DFT results

When Zr3Sb2 in R-3m is calculated with MACE-MPA-0 (machine-learned potential) (remark: without LO-TO splitting), the highest zone-center phonon frequency is 166 cm-1.
We ran DD-RSH-CAM+SOC on Zn2Ge2P2SbAs in P1 (+2.4% biaxial strain in the (001) plane) and found that its computed smallest direct gap is 0.875 eV.
When AlLa2Y in P4/mmm (on the lattice of MgLa2Y) is calculated with HSE06 hybrid DFT, the density of states within about 0.2 eV of the Fermi level is 1.293 states/eV per atom and the mean Fermi velocity is 3.097 10⁵ m/s.
When CaNi2Sn2O7 in I4/mmm is calculated with HSE06 hybrid DFT (remark: not the ground state), the lowest optical phonon at the zone centre (negative if imaginary) is -118.6 cm⁻¹.